Q: What does HSE06 on r²SCAN+rVV10 geometries give for ML NbOCl2 (structure type: NbOI2) (at -2% strain along the metal-oxygen chain axis with the other axis held, relaxed from a polar start) (remark: not checked against measurements; it has no polar well)?
A: The theoretical band gap E_g is 1.80 eV.

Q: What does HSE06 hybrid DFT give for a Pb atom occupying an In lattice site in ordered In0.25Al0.75As (P-43m) (an ordered alloy) (remark: this method missed its lab check on levels)?
A: The 0–0 transition energy for hole capture starting from charge state 0 is 1.52 eV, the E_rel (h⁺ capture at q = 0) is 0.21 eV, the avg. phonon energy (h⁺ capture at q = 0) is 29 meV, the lower bound on the electron–phonon coupling strength (Huang–Rhys S) for hole capture at defect charge 0 is 7.2, the classical nonradiative hole-trapping barrier (defect charge 0 before capture) is 2.06 eV and the peak photon energy emitted if hole capture by the 0 charge state is radiative is 1.31 eV.

Q: What does r2SCAN meta-GGA give for a Fe atom occupying an Y lattice site in cubic yttrium oxide (Ia-3) (on the Y site with 6 O neighbours at a mean 2.28 Å, net spin 3 μB at charge +2 and 4 μB at charge +1)?
A: The generalized coordinate change ΔQ, charge states +2/+1 is 2.51 amu^½ Å and the maximum ionic displacement between the +2 and +1 charge states is 0.33 angstrom.

Q: What does LAK on r²SCAN geometries give for an In atom (bonded to 5 O; 3.99 Å from the defect) at two interstitial H from a split H2 (charge 0; as one H on metal and a hydroxyl; the metals nearest to either H are Zn at 1.7 Å, In at 2.1 Å, In at 2.6 Å, In at 2.8 Å and In at 2.9 Å) in amorphous In-Zn oxide (In:Zn = 2:1) (remark: such values missed their lab check, which had only other elements; a learned potential made the glass)?
A: The C_Q(¹¹⁵In) is -197 MHz.

Task: estimate the r²SCAN ΔSCF result for an O atom (neighbours Zn at 1.92 Å (which has 5 O), In at 2.08 Å (5 O), In at 2.33 Å (6 O), In at 2.34 Å (3 O); 3.54 Å from the defect) at an O vacancy with one H 2.1 Å away (charge -1; as H on metal; the missing O was bonded to 3 In and 1 Zn; the metals nearest to the vacant site are In at 1.6 Å, In at 1.8 Å, Zn at 2.4 Å, In at 2.8 Å and In at 3.5 Å) in a-In–Ga–Zn–O with cation ratio In:Ga:Zn = 10:1:1 (remark: not checked against measurements; a learned potential made the glass; it may ionize in a larger cell; metals trap two of the electrons, and in HSE06 such forms are almost never as stable as charge +1; without the cell's charged background, about 0.2 eV higher per unit of positive charge).
Answer: O 1s core-level shift (CLS) from the mean O binding energy in the pristine film -0.39 eV

Q: What does r²SCAN+rVV10//rev-vdW-DF2 give for Al(iPr-amd)I2(ads) → AlI2(ads) + iPr-amd(ads) on Ni2Al3(10-11) with Al termination (iPr-amd: N,N'-diisopropylacetamidinate) (remark: the same calculation in rev-vdW-DF2 missed its lab check; the barrier may be far too high, as the path may not begin at the reactant's lowest pose; only an estimate, as no saddle converged)?
A: The E_TS − E_IS, with the adsorbed reactant as initial state is 1.28 eV and the apparent activation energy relative to the gas-phase reactant is -0.87 eV.

Q: What does r²SCAN on HSE06 geometries give for a Be atom occupying a Ga lattice site next to a Fe atom occupying a Ga lattice site in beta-gallium oxide (C2/m) (charge -1, spin 5/2, on the Ga site with 4 O at a mean 1.84 Å and the Ga site with 6 O at a mean 2.00 Å, about C1 symmetry, nucleus: Fe with 6 O at 1.91 to 2.26 Å, part of the defect and with the most spin) (remark: transition-metal guests' couplings missed their lab check; the orbital term is left out, and may be large)?
A: The ⁵⁷Fe Fermi contact coupling is -16.3 MHz and the ⁵⁷Fe dipolar hyperfine parameter A_dip (A∥ = A_iso + 2A_dip) is 0.15 MHz.

Task: estimate the LAK on r²SCAN geometries result for an In atom (bonded to 5 O; 3.80 Å from the defect) at an O vacancy with one H 3.4 Å away (charge -1; as H on metal; the missing O was bonded to 3 In and 1 Zn; the metals nearest to the vacant site are Zn at 1.6 Å, In at 1.9 Å, In at 1.9 Å, In at 2.8 Å and In at 3.4 Å) in a-InZnO (In:Zn = 1:1) (remark: such values missed their lab check, which had only other elements; a learned potential made the glass; it may ionize in a larger cell; metals trap two of the electrons, and in HSE06 such forms are almost never as stable as charge +1).
Answer: C_Q(¹¹⁵In) -190 MHz

Task: estimate the r²SCAN+rVV10 result for polar o-HfO2 with 6.25% of the cations replaced by Ce ((001) film at +1% biaxial strain, one quasi-random Hf30Ce2O64 cell, uniform polarization reversal with the polar and spacer layers swapping roles).
Answer: mean displacement of the anion sublattice relative to the cation sublattice 0.541 angstrom and path-averaged effective charge of an anion -1.90 e

Task: estimate the rev-vdW-DF2 result for O2* → 2 O* over dmpd-covered Ru(10-15) at a dmpd density of 1.2 nm⁻² (1.69 nm² cell, dmpd: 2,4-dimethylpentadienyl) (remark: this method missed its lab check on clean surfaces' barriers; any barrier to entering the layer is left out).
Answer: apparent activation energy relative to the gas-phase reactant -2.87 eV

Q: What does HSE06 on r²SCAN+rVV10 geometries give for C-substituted t-phase Hf0.5Zr0.5O2 (space group P42/nmc), 1.56% of anion sites C, 1.56% of O sites vacant for charge compensation (stress-free, one quasi-random Hf16Zr16CO62 cell) (remark: the same calculation in r2SCAN+rVV10 missed its lab check)?
A: The energy above the polar orthorhombic phase (Pca2_1) is 27.9 meV per formula unit.

Q: What does HSE06-D3(BJ) on r²SCAN+rVV10 geometries give for one Cl atom on free-standing graphene with a divacancy whose 4 rim atoms are replaced by N and O in turn (remark: barely checked against measurements)?
A: The energy required to remove the atom from its most stable site to the free-atom state is 1.35 eV, the energy relative to ½ Cl2, at its deepest site is -0.04 eV and the change in adsorption energy from the pristine sheet to the deepest site, negative if more strongly bound is -0.68 eV.

Q: What does LAK with a full core hole on r²SCAN geometries give for an O atom (neighbours Zn at 1.94 Å (which has 4 O), Zn at 2.05 Å (4 O), In at 2.07 Å (5 O), Zn at 2.13 Å (4 O); 1.94 Å from the defect) at an O vacancy (charge +2; the missing O was bonded to 1 In, 1 Ga and 1 Zn; nearest metals Zn at 1.9 Å, In at 2.2 Å, Zn at 2.5 Å, Ga at 3.1 Å and Zn at 3.4 Å) in InGaZnO4 (amorphous, quench rate = 270 K/ps) (1 eV broadening, energy scale calibrated to ZnO's measured peak) (remark: such values missed their lab check; a learned potential made the glass; includes a lasting rearrangement of the glass)?
A: The O K-edge absorption threshold (taken at a cross-section of 0.25 Mb) is 531.44 eV, the centroid energy of the O K-edge absorption spectrum between 528 and 548 eV is 538.59 eV, the energy of the 1st of 4 peaks in the oxygen K-edge X-ray absorption spectrum is 533.4 eV, the O K-edge NEXAFS peak energy (2nd peak out of 4) is 539.3 eV, the energy of the 3rd of 4 absorption maxima at the oxygen K edge is 542.8 eV and the O K-edge NEXAFS peak position (4th of 4) is 545.2 eV.

Q: What does r²SCAN+rVV10 give for SiMe3Cl adsorbed on α-quartz SiO2(10-10) with 7.6 vicinal silanols per nm² (coverage 0.76 per nm², intact)?
A: The substrate deformation energy E_def,sub is 0.11 eV, the distortion energy of the adsorbate, E_dist,ads is 0.02 eV, the adsorbate-slab interaction energy, excluding deformation energies is -0.58 eV and the nonlocal vdW term of the adsorption energy is -0.25 eV.

Task: estimate the HSE06 hybrid DFT result for Au on Sn's site in rutile SnO2 (P42/mnm) (charge -1, spin 1, about D2h symmetry, nucleus: Sn with 6 O at 2.02 to 2.08 Å, 3.73 Å from the atom with the most spin, mean of 4 alike) (remark: the ground state is unsure; the isotropic part lacks core polarization).
Answer: tin-119 hyperfine tensor eigenvalue with the smallest absolute value -43.4 MHz, intermediate-magnitude principal value of the ¹¹⁹Sn hyperfine tensor -43.4 MHz and largest-magnitude principal value of the ¹¹⁹Sn hyperfine tensor -53.3 MHz

Q: What does DD-r²SCAN give for a Pt atom occupying an Al lattice site in alpha-alumina (R-3c) (net spin 1 μB at charge -2 and 0 μB at charge -3) (remark: one charge is never the lowest (negative U); such barriers missed their lab check, and real ones can be far lower)?
A: The classical activation energy for electron capture at charge -2, from the CC diagram is 0.25 eV and the electron capture barrier from Marcus theory (initial charge state -2) is 0.17 eV.

Q: What does HSE06 on r²SCAN geometries give for an O atom (bonded to 2 In and 1 Ga; to 3 In and 1 Ga without the defect; 3.52 Å from the defect) at interstitial H (charge -1; as a hydroxyl; nearest metals Ga at 2.3 Å, In at 2.4 Å, In at 2.5 Å, In at 2.7 Å and In at 2.8 Å) in a-InGaO (In:Ga = 2:1) (remark: such values missed their lab check; a learned potential made the glass; it may ionize in a larger cell; metals trap two of the electrons, and in HSE06 such forms are almost never as stable as charge +1)?
A: The C_Q(¹⁷O) is 5.12 MHz.

Task: estimate the harmonic transition-state theory on optB88-vdW//rev-vdW-DF2 result for the reaction Al(C2H5)3* → Al(C2H5)2* + C2H5* on Al/Ir-terminated IrAl(110) precovered with 2.9 CH2CHCH2 per nm² (1.02 nm² cell) (remark: the same calculation in rev-vdW-DF2 missed its lab check on clean surfaces' barriers; the barrier may be too high, as the path starts above the reactants' lowest state; the layer rearranges into a higher form than its reference, and a lower one may exist; no saddle was found on the path; may be too fast, as any rise to the separated fragments isn't counted).
Answer: log10 of the unblocked reaction probability per gas-surface encounter at 300 °C (no blocking by the layer) -9.6

Q: What does harmonic transition-state theory on RPBE//rev-vdW-DF2 give for the reaction AlH(CH3)2Cl* + NiCl* → AlH(CH3)Cl* + Ni(CH3)Cl* on the Al-terminated NiAl(100) surface (remark: a bond is so stretched that an adsorbate may be little more than its pieces)?
A: The log10 of the forward rate constant in s⁻¹ at 200 °C, per site at unit coverages is 5.9, the log10 of the forward rate constant in s⁻¹ at 300 °C, per site at unit coverages is 7.1 and the log10 of the forward rate constant in s⁻¹ at 400 °C, per site at unit coverages is 7.9.

Q: What does B2GP-PLYP-D3(BJ)//ωB97X-D3(BJ) give for the gas-phase dissociative electron attachment e⁻ + SbMe2Ph → SbMe2 + Ph⁻ (remark: not checked against measurements)?
A: The E_th (thermochemical, 0 K) is 1.96 eV.

Task: estimate the r2SCAN meta-GGA result for a substitutional Sb dopant next to C at an interstitial site in diamond cubic silicon (Fd-3m) (in its lowest form at each charge).
Answer: relaxation volume (charge state -1, electron reservoir at the VBM) 16.4 Å3, relaxation volume of the defect with charge -1, electron chemical potential at the CBM 19.2 Å3, minimum dE_f/dε over defect orientations for biaxial tensile strain in the (001) plane, q = -1, E_F at the VBM -222 meV/%, maximum dE_f/dε over defect orientations for biaxial tensile strain in the (001) plane, q = -1, E_F at the VBM 68 meV/%, minimum ∂E_form/∂ε over orientations, uniaxial tension along [110] with lateral relaxation, charge state -1, Fermi level at E_v -107 meV/% and upper limit over orientations of the formation energy vs. tensile strain slope, uniaxial stress along [110], charge -1, Fermi energy at the valence band edge 65 meV/%

Task: estimate the r²SCAN+rVV10 result for the reaction C3H7* → H* + C3H6(g) (β-hydride elimination; the group's β H atom goes to a surface Ge atom that is two bonds from its site) at the two atoms of one dimer (Ge-C3H7 and Ge-H) on otherwise clean Si(001)-2×1, with its top layer of Ge (2.36 nm² cell).
Answer: Δμ_z per cell at the TS relative to the surface before reaction (z along the outward normal) 0.43 e Å and net charge on the reacting H atom from Hirshfeld population analysis of the transition state -0.06 e

Task: estimate the DFT-LDA result for polar orthorhombic (Pca21) ZrO2 with Nd on 6.25% of the cation sites and compensating vacancies on 1.56% of the O sites ((111) film at 0% biaxial strain, one quasi-random Zr30Nd2O63 cell, lowest unconstrained path found for polarization reversal in 32 formula units) (remark: not checked against measurements).
Answer: ΔE_sw (switching barrier) 22.5 meV per formula unit

Q: What does HSE06 hybrid DFT give for a regular Ge-Ge bond with added 2 H near the interface of GeO2 on Ge(001) (1.1 Å into the Ge from interface 1) (remark: one site in one model; the passivant doesn't stay bonded at the defect; its depth differs with its charge; this method missed its lab check)?
A: The one third of the trace of the 73Ge hyperfine tensor A, atom with the most spin, charge state +1 is -389.1 MHz.